compound	space group	case	method	remark	result
a Ga vacancy near the interface of pseudomorphic Al0.25Ga0.75N on GaN(0001)	-	1.6 Å into the GaN from interface 2, the N face, (000-1), of GaN against Al0.25Ga0.75N, at a site bonded to 4 N	TASK	one site in one model; one charge is only metastable; the defect moves or rebonds away from this site; a broken-symmetry spin state; the same calculation in HSE06 missed its lab check	E(+2/+1) − E$_V$, with E$_V$ of GaN -0.38 eV
the reaction H2O* → OH* + H* on Ir(211) precovered with 1.6 hfac per nm²	-	1.82 nm² cell, hfac: hexafluoroacetylacetonate	r2SCAN+rVV10//rev-vdW-DF2	not checked against measurements	reaction energy with each species adsorbed separately -0.32 eV
the second transition state in the aqueous cleavage of the Si-O bond of Si(CH3)(OH)2-OSiH3 (a cluster model of a low-k organosilicate) by F⁻	-	6 further explicit waters, etchant at 1 mol/L, associative path; at this point: Si-O breaks	B3LYP-D4/C-PCM	-	Si-O bond distance (bond to the leaving group) 2.303 Å; imag. freq. (abs. value) 179 cm^-1
pristine Ru(0001)	-	C atom (bonded to H and 2 C, and to Ru of the surface; C-C 1.44 to 1.48 Å, C-surface Ru 2.17 Å; one of 2 alike) of intact adsorbed Mo(C6H6)2, coverage 0.99 per nm²	RPBE ΔSCF on r2SCAN+rVV10 geometries	its lab check passed, but had no case like this; partly dissociated, with a bond stretched by over 18%; at best metastable, as a reacted form is lower	E$_B$(C 1s) (E$_F$ = 0, calibrated to one experimental line) 283.85 eV
amorphous AlOF	-	ligand transfer F* + Al(C2H5)3 → C2H5* + AlF(C2H5)2, which hands C2H5 to a top Al atom (originally bonded to 4 F and 2 O), 1.39 nm² cell	rev-vdW-DF2//r2SCAN+rVV10	not checked against measurements; one site of one small amorphous model; the starting site has a lower form	pre-reaction adsorption energy, negative for a bound state -1.08 eV; net reaction energy including product desorption, relative to the separated reactants 0.23 eV; reaction energy from the separated reactants to the adsorbed products, before desorption -1.14 eV; desorption energy of the gaseous reaction product 1.37 eV
Pd on Zr's site in amorphous Cu50Zr50	-	mean over sites	RPBE on r2SCAN geometries	not checked against measurements; a learned potential made the glass; only 1 site gave a value	E$_{sub}$ (vs. bulk Pd and bulk Zr) -0.53 eV
reaction Ni(EtCp)2(g) → Ni(s) + 2 cyclo[C(CHCH3)CHCHCHCH](g) + H2(g)	-	-	r2SCAN+rVV10//rev-vdW-DF2	this method missed its lab check, putting depositions too far uphill	ZPE-uncorrected reaction energy (electronic energies only) 2.06 eV; Gibbs free energy of reaction at 200 °C and 1 bar partial pressure of each gas 0.37 eV; Gibbs free energy of reaction at 300 °C and 1 bar partial pressure of each gas 0.08 eV; Gibbs free energy of reaction at 400 °C and 1 bar partial pressure of each gas -0.21 eV
bare NiAl(110)	-	ordered monolayer of the alkyne C6H10 (R-C≡CH → RCC* + ½ H2, R = butyl), 4.33 molecules per nm², 1 per cell	optB88-vdW on rev-vdW-DF2 geometries	not checked against measurements	average reaction energy per adsorbate (uncoated surface and gas as reference, negative = favourable) -1.54 eV
gas-phase reaction W(OH)Cl5 + H2O → W(OH)2Cl4 + HCl	-	-	ωB97X-D3(BJ)	-	entropy of the singlet transition state relative to the separated reactants at 298 K and 1 bar -161.8 J/(mol K); ZPE correction to the singlet barrier height measured from the isolated reactants -1.0 kJ mol⁻¹
amorphous In-Ga-Zn oxide (In:Ga:Zn = 2:1:1)	-	O atom (neighbours Zn at 1.87 Å (which has 4 O), Ga at 1.95 Å (5 O), Zn at 2.07 Å (4 O), In at 2.28 Å (5 O); 2.17 Å from the defect) at an O vacancy (charge +2; the missing O was bonded to 1 In, 1 Ga and 2 Zn; nearest metals Zn at 1.9 Å, Ga at 2.0 Å, In at 2.0 Å, Zn at 2.7 Å and Zn at 3.7 Å)	LAK with a full core hole on r2SCAN geometries	such values missed their lab check; a learned potential made the glass; includes a lasting rearrangement of the glass	O K-edge XANES onset shift (same atom, with defect minus without) -0.96 eV; ΔE$_{centroid}$ (O K-edge XAS, relative to the same atom without the defect) -0.23 eV
wurtzite ZnO	P63mc	Ag on Zn's site next to Na on Zn's site, charge -1, spin 1/2, about Cs symmetry, nucleus: Zn with 4 O at 1.92 to 1.98 Å, 3.11 Å from the atom with the most spin, mean of 2 alike	DD-PBE0 on HSE06 geometries	sensitive to the k-mesh	C$_Q$(⁶⁷Zn) -11.1 MHz; Voronoi spin population of the atom 0.003 electrons
Sn-substituted Pca2₁ HfO$_2$, 6.25% of cation sites	-	(111) film at 0% biaxial strain, one quasi-random Hf30Sn2O64 cell, lowest unconstrained path found for polarization reversal in 32 formula units	DFT-LDA	not checked against measurements	transition-state energy for polarization switching, relative to the initial polar state 54.8 meV per formula unit
monoclinic HfO$_2$	P2$_1$/c	Sc–Cu complex ($\mathrm{Sc_{Hf}}$–$\mathrm{Cu_{i}}$), net spin 1 μB at charge +1 and 0 μB at charge 0	r2SCAN + one-dimensional multiphonon theory with HSE06 coupling	other routes probably dominate; depends on where the coupling is taken; such values missed their lab check badly, and real capture can be far faster	σ$_n$ (direct multiphonon, 300 K, q = +1) 9.9e-19 cm²
h-BN-like ZnO with 25% Be substitution on the cation sublattice, layers constrained to be planar	-	clamped to the wurtzite phase's (0001) plane at +1% biaxial strain, one quasi-random Zn36Be12O48 cell	r²SCAN	not checked against measurements	lattice parameter a 3.128 Å; lattice parameter c 4.950 Å
reaction Al(iPr-amd)I2* → AlI$_2$* + iPr-amd* on Al-terminated Ni$_2$Al$_3$(10$\bar{1}$1)	-	iPr-amd: N,N'-diisopropylacetamidinate	rev-vdW-DF2	this method missed its lab check; the barrier may be far too high, as the path may not begin at the reactant's lowest pose; only an estimate, as no saddle converged	activation energy from the adsorbed reactant 1.00 eV; saddle-point energy with respect to the gaseous reactant -1.17 eV
SiCl$_3$OH(a) → SiCl$_2$OH(a) + Cl(a) on the Si-terminated (110) face of Mo$_5$Si$_3$	-	-	rev-vdW-DF2	this method missed its lab check	activation energy from the adsorbed reactant 0.60 eV; saddle-point energy with respect to the gaseous reactant 0.11 eV
GaN	-	W at an interstitial site, charge +2, spin 1, about Cs symmetry, nucleus: Ga with 3 N at 1.87 to 2.09 Å, 1 W at 2.38 Å and 5 Ga at 2.45 to 2.72 Å, part of the defect, 2.38 Å from the atom with the most spin	DD-PBE0 on HSE06 geometries	-	⁶⁹Ga quadrupolar coupling constant C$_Q$ -66.1 MHz; Voronoi spin population of the atom 0.021 electrons
regular bond between two germanium atoms near the Ge(001)/GeO$_2$ interface	-	1.1 Å into the Ge from interface 1, total charge 0, reaction: Ge-Ge + HCl → Ge-Cl + H-Ge	r2SCAN+rVV10	one path at one site in one model; may include a change elsewhere in the stack; an end point may not be fully relaxed; not checked against measurements	initial-state energy, E$_{IS}$, with the lone neutral site and HCl in the gas phase as the energy zero 0.21 eV; relative energy of the transition state (zero: separated neutral site and HCl gas molecule) 2.03 eV
HfO$_2$:La (6.25 cat%) in the monoclinic P21/c phase with compensating V_O on 1.56% of sites	-	clamped to the polar phase's (111) plane at +2% biaxial strain, in its own lowest orientation, one quasi-random Hf30La2O63 cell	HSE06 on r2SCAN+rVV10 geometries	not checked against measurements	calculated energy gap (counting any defect levels) 5.2 eV
TiBr$_4$ adsorbed on TiN(111) with a full monolayer of NH at the next N lattice sites	-	coverage 1.08 per nm², intact	vdW-DF2	not checked against measurements; an idealized termination	adsorption energy E$_{ads}$ (negative = exothermic) -1.03 eV
hydroxylated monoclinic ZrO2(-111), with 4.5 bridging OH per nm²	-	surface O atom (bonded to H and Zr, and to Hf of the adsorbate; 0.5 Å above the adsorbate-free surface's top heavy atom) beside intact adsorbed HfF4, coverage 0.75 per nm²	PBEsol ΔSCF on r2SCAN+rVV10 geometries	its lab check passed, but had no case like this; a bond of the surface opens	binding energy E$_b$ of the oxygen 1s level with respect to the vacuum level of the surface without adsorbates (calibrated to one measured line) 536.81 eV; O 1s core-level shift with respect to the substrate line 1.98 eV
Hg substituting for Al at the Σ9 (221)[1$\bar{1}$0] symmetric tilt grain boundary in fcc Al	-	one Hg atom per 0.48 nm² of boundary, pulled along its normal at 0 K with the lateral lattice held, 80-site bicrystal 5.6 Å across at its narrowest with boundaries 14 Å apart, strain counted from the clean bicrystal's length, tension positive	GGA-PBEsol	-	normal stress σ at a strain of 18% 8.3 GPa; normal stress σ at a strain of 19.5% 8.6 GPa
antipolar orthorhombic (Pbca) Hf0.75Zr0.25O2 with Sc on 6.25% of the cation sites and compensating vacancies on 1.56% of the O sites	-	stress-free, one quasi-random Hf23Zr7Sc2O63 cell	r2SCAN+rVV10	-	mean atomic charge of Sc from Bader analysis 2.11 e; mean atomic charge of Hf from Bader analysis 2.73 e; mean atomic charge of Zr from Bader analysis 2.69 e; mean atomic charge of O from Bader analysis -1.36 e
Si$_{0.5}$Ge$_{0.5}$(100) surface with OH bound to the Si atom and H to the Ge atom of each dimer, on alternating sides of the row	-	C atom (in C2H4; bonded to 2 H and C, and to Ge of the surface) of reacted C2H4 (inserted into a surface Ge-Si bond), coverage 0.82 per nm²	PBEsol ΔSCF on r2SCAN+rVV10 geometries	not checked against measurements; one random arrangement of the alloy; other products may be lower	C 1s binding energy shift relative to C bonded to 2 H and C in gas-phase C$_2$H$_4$ -2.33 eV
regular Al-O bond near the interface of amorphous Al$_2$O$_3$ on β-Ga$_2$O$_3$($\bar{2}$01)	-	1.1 Å into the amorphous Al2O3 from interface 2, total charge 0, reaction: Al-O + H2 → Al-H + H-O	RPBE + transition-state theory with a kT/h prefactor	one path at one site in one model; not checked against measurements	log10 of the forward rate constant (s⁻¹) from the ZPE-corrected barrier at 125 °C -2.1; log10 of the forward rate constant (s⁻¹) from the ZPE-corrected barrier at 400 °C 4.2
TiB2	P6/mmm	F migration by the interstitial mechanism	r²SCAN	not checked against measurements	migration energy E$_m$ within the (001) plane excluding ZPE 1.21 eV; (001) in-plane migration barrier with zero-point correction 1.17 eV
CoAl	Pm$\bar{3}$m	in tension along [100], other stresses relaxed	r²SCAN	run without spin, though a magnetic state lies lower at the highest stress	lowest vibrational frequency of a small supercell strained 22.5% in tension (rigid translations removed, imaginary shown as negative) 1.58 THz; lowest vibrational frequency of a small supercell strained 25% in tension (rigid translations removed, imaginary shown as negative) 0.89 THz
Au	Fm$\bar{3}$m	Mn solute substituting for Au at the edge dislocation with Burgers vector 1/2⟨110⟩, Burgers vector 1/2⟨110⟩, line along ⟨112⟩, glide plane (111), one defect per 10.0 Å of line	GGA-PBEsol	-	nearest-neighbor distance of Mn in the bulk 2.85 Å; Löwdin partial charge of Mn in bulk material 0.52 e; Hirshfeld μ(Mn), bulk site 3.99 μ_B
Si(110):H (1 H per top Si)	-	etch step (*Si)(*SiH)2Si• + F2(g) → (*Si)(*SiH)2SiF + F(g) (the dangling bond taking F from F2), 1.25 nm² cell	r2SCAN+rVV10	this method missed its lab check on barriers; no saddle was found; semilocal DFT tends to lower or remove radicals' barriers	reaction barrier relative to the initial structure of the pathway 0.00 eV
aqueous Si(OH)$_3$-OSi(OH)$_3$ + H$_3$PO$_4$ reaction (Si–O cleavage, SiO$_2$ cluster model)	-	1 further explicit water, etchant at 1 mol/L, associative path	ωB97M-V/SMD//B3LYP-D4	this method missed its lab check	Gibbs energy change ΔG for forming the prereaction complex from the separated reactants at 25 °C -4.6 kJ mol⁻¹; Gibbs free energy of the first transition state (Si-O bond formation and H transfer) relative to the separated reactants at 25 °C 62.9 kJ mol⁻¹; free-energy difference at 25 °C (first intermediate, an adduct, minus separated reactants) 32.5 kJ mol⁻¹; Gibbs free energy change from the isolated reactants to the second transition state (involving 2 H transfers) at 25 °C 72.0 kJ mol⁻¹; Gibbs free energy of the second intermediate (adduct) relative to the separated reactants at 25 °C 53.5 kJ mol⁻¹; TS3 free energy vs. free reactants (Si-O bond rupture, 25 °C) 63.1 kJ mol⁻¹
H$_2$ on the Al/Ir-terminated (110) surface of IrAl at an initial I coverage of 4.9 atoms nm⁻²	-	1.02 nm² cell	rev-vdW-DF2	it may split as it lands	H–H bond distance in the adsorbate 0.75 Å
TS3, aqueous H$_2$O$_2$ attack on the Sn-O bond of SnF$_3$-OSn(OH)$_3$ (SnO$_2$ cluster), O-O bond of H$_2$O$_2$ retained	-	3 further explicit waters, etchant at 1 mol/L, a path on which the metal first binds the new group; at this point: Sn-O breaks	B3LYP-D4/C-PCM	-	Sn-O bond distance (bond to the leaving group) 3.485 Å; imag. freq. (abs. value) 59 cm^-1